Computed values

- H-terminated Ge(111) (one H per surface Ge atom), etch step (*Ge)GeBr3 → *GeBr + GeBr2(g) (GeBr2 leaving), simulation box with 1.25 nm² in-plane area: r2SCAN+rVV10 (remark: this method missed its lab check on barriers) energy barrier 1.04 eV, overall energy barrier (largest increase from any state to a subsequent one, including desorption) 1.06 eV
- Ge(001)-(2×1)-H surface, reaction Ge2H6(g) + H* → GeH3* + GeH4(g) (exchange with a surface group; the molecule's Ge atom gives one of its own H atoms to the leaving group, and takes the surface's) at a surface Sn atom next to Ge, slab model with a 2.56 nm² lateral cell: ωB97M-V//r2SCAN+rVV10 (remark: not checked against measurements; a lower path may exist) activation barrier from the adsorbed state 1.79 eV, apparent activation energy (TS relative to the separated reactants) 1.32 eV, overall energy barrier including desorption (largest rise from any state to a later one) 1.79 eV
- Si(111), with one Cl on each top Si atom, etch step (*Si)3SiCl + NH3(g) → (*Si)3Si(NH2) + HCl(g) (NH3 replacing Cl), 1.15 nm² cell: RPBE//r2SCAN+rVV10 (remark: r2SCAN+rVV10 missed its lab check on barriers) energy barrier from the adsorbed reactants to the transition state 1.54 eV, E(TS) − E(separated reactants) 1.58 eV, reverse barrier from the adsorbed products 1.20 eV, overall energy barrier (largest increase from any state to a subsequent one, including desorption) 1.58 eV
- otherwise clean GaP(110), reaction C2H5* → H* + C2H4(g) (β-hydride elimination; the group's β H atom goes to a surface P atom that is bonded to its site) at two bonded surface atoms (Ga-C2H5 and bare P), 1.25 nm² cell: HSE06-D3(BJ)//r2SCAN+rVV10 (remark: not checked against measurements) activation barrier 1.16 eV, reverse barrier from the adsorbed products 0.52 eV, overall energy barrier including desorption (largest rise from any state to a later one) 1.26 eV
- α-cristobalite SiO$_{2}$(101) surface with 4.9 single silanol groups/nm², reaction O-Zr(NEtMe)3* → O-ZrH(NEtMe)2* + MeN=CHMe (β-hydride elimination; following O-H* + Zr(NEtMe)4 → O-Zr(NEtMe)3* + HNEtMe; the grafted Zr is bonded to one O and one OH of the surface), simulation box cross-sectional area: 1.63 nm2: RPBE//r2SCAN+rVV10 (remark: not checked against measurements) activation energy 1.47 eV, reverse barrier from the adsorbed products 0.49 eV, overall energy barrier including desorption (largest rise from any state to a subsequent one) 1.47 eV
- amorphous GeSe2, reaction Se-Se + CH3OH → Se-OCH3 + H-Se of one molecule with one Se-Se bond, mean over 3 typical bonds: r2SCAN on r2SCAN+rVV10 geometries (remark: barely checked against measurements; a learned potential made the glass; probably about 0.2 eV too low, to judge by coupled cluster on molecules) barrier to reaction from the molecule's energetically most favourable state beside the bond 2.48 eV
- β-Si3N4(0001) with 6.0 Si-H and 6.0 NH per nm², etch step (*N)2(*NH)SiH + HF(g) + HF(g) → (*N)(*NH)SiHF + *NH + HF(g) (HF breaking the Si-N back bond (to *N), with a second HF as the proton's relay), 1.50 nm² cell: r2SCAN+rVV10 (remark: this method missed its lab check on barriers) energy barrier from the adsorbed reactants to the transition state 0.83 eV, E(TS) − E(separated reactants) -0.21 eV, reverse barrier from the adsorbed products 0.27 eV
- AlN(10-10) surface, no adsorbates or surface termination groups, reaction ZnEt2 → ZnEt* + Et* (dissociative adsorption), slab model with a 0.93 nm² lateral cell: r2SCAN+rVV10 (remark: this method missed its lab check on barriers; a lower path may exist; no saddle was found) activation barrier from the start of the path 0.00 eV
- uncovered GaN (10-10) crystal face, etch step ClF3(g) → ClF (on 1 N) + 2 F (each on 1 Ga) (ClF3 breaking its Cl-F bond), simulation box with 0.99 nm² in-plane area: r2SCAN+rVV10 (remark: not checked against measurements; no saddle was found; the path was followed in a higher electronic state) energy barrier measured from the path's initial state 0.00 eV
- bare a-HfO$_{2}$ slab, etch step Br2(g) → Br (on 1 Hf and 1 O) + Br (on 1 Hf) (Br2 breaking its Br-Br bond), periodic surface cell, 1.19 nm² in area: rev-vdW-DF2//r2SCAN+rVV10 (remark: not checked against measurements; a lower path may exist; one patch of a glass that a learned potential made) activation barrier relative to the initial state 0.25 eV, energy of the transition state relative to the isolated reactants -0.69 eV, reverse barrier 0.14 eV, overall activation energy, taken as the largest climb from any state to a later one 0.25 eV
- MgO(100) surface, no adsorbates or surface termination groups, reaction NH3 → NH2* + H* (dissociative adsorption), slab model with a 1.41 nm² lateral cell: HSE06-D3(BJ)//r2SCAN+rVV10 (remark: r2SCAN+rVV10 missed its lab check on barriers; the products lie above the transition state; the saddle covers only part of the step; the saddle may be that of another motion) activation barrier from the start of the path 0.03 eV, apparent activation energy (TS relative to the separated reactants) -0.33 eV
- anatase TiO$_{2}$(001) fluorinated with 4.7 terminal F nm⁻², etch step HCl(g) → Cl (on 1 Ti) + H (on 1 O), with the surface's Ti-F formed (HCl splitting its H-Cl bond, starting over Ti and O), periodic surface cell, 1.28 nm² in area: rev-vdW-DF2//r2SCAN+rVV10 (remark: not checked against measurements) intrinsic activation energy (relative to the adsorbed reactant) 0.19 eV, energy of the transition state relative to the isolated reactants 0.02 eV, reverse barrier 0.45 eV, overall activation energy, taken as the largest climb from any state to a later one 0.19 eV
- InP(110) at zero adsorbate coverage, etch step *InCl + Cl2(g) → *InCl-Cl + Cl (on 1 P), where Cl is shared with In (Cl2 splitting its Cl-Cl bond; once the site has reacted with 1 Cl2), periodic surface cell, 1.47 nm² in area: ωB97M-V//r2SCAN+rVV10 (remark: not checked against measurements; a barrierless path may exist; a higher saddle may lie on the way; a lower path may exist; the saddle covers only a later part of the step) activation barrier relative to the initial state 0.57 eV, energy of the transition state relative to the isolated reactants -2.33 eV
- otherwise clean 2×2-reconstructed GaAs(111)A, reaction C2H5* + H* → C2H6(g) (recombinative desorption) at two bonded surface atoms (Ga-C2H5 and As-H), slab model with a 1.66 nm² lateral cell: RPBE//r2SCAN+rVV10 (remark: r2SCAN+rVV10 missed its lab check on barriers; a higher saddle may lie on the way) activation barrier 1.40 eV, reverse barrier from the adsorbed products 2.28 eV
- hydrogen-terminated (100) surface of Si$_{0.5}$Ge$_{0.5}$ (2×1 reconstruction, one H per dimer atom), reaction Si-H* + AlCl3 → Si-AlCl2* + HCl (ligand exchange on a hydrogen-ended surface), slab model with a 1.22 nm² lateral cell: r2SCAN+rVV10 (remark: not checked against measurements; one random arrangement of the alloy) activation barrier from the adsorbed state 1.46 eV, apparent activation energy (TS relative to the separated reactants) 0.69 eV, reverse barrier from the adsorbed products 0.29 eV, overall energy barrier including desorption (largest rise from any state to a later one) 1.74 eV
- a-Al$_{2}$O$_{3}$ with 7.2 OH/nm², reaction O-H* + SiMe3(NMe2) → O-SiMe3* + HNMe2 (first ligand exchange), slab model with a 1.11 nm² lateral cell: RPBE//r2SCAN+rVV10 (remark: r2SCAN+rVV10 missed its lab check on barriers; one patch of a glass that a learned potential made; the barrier may be largely the molecule's release from another site; the saddle may be that of another motion) highest minimum-to-saddle barrier 0.41 eV, apparent activation energy (TS relative to the separated reactants) 0.88 eV, reverse barrier (largest rise from a minimum to a saddle) 1.39 eV
- amorphous Si2N2O with 1.7 NH2, 3.4 OH and 3.4 NH per nm², etch step (*NH)2(*O)Si(OH) + H2O(g) → (*NH)2Si(OH)2 + *OH (H2O breaking the Si-O back bond), at the Si that starts bonded to O at 1.62, O at 1.66, N at 1.70 and N at 1.73 Å, whose 1.66 Å bond breaks, 1.18 nm² cell: HSE06-D3(BJ)//r2SCAN+rVV10 (remark: r2SCAN+rVV10 missed its lab check on barriers; a lower path may exist; its edge-sharing tetrahedra may be unusually reactive; one patch of a glass that a learned potential made; one site of one small amorphous model; the surface is metastable, as it has a lower form) energy barrier from the adsorbed reactants to the transition state 2.32 eV, E(TS) − E(separated reactants) 1.60 eV, reverse barrier 2.02 eV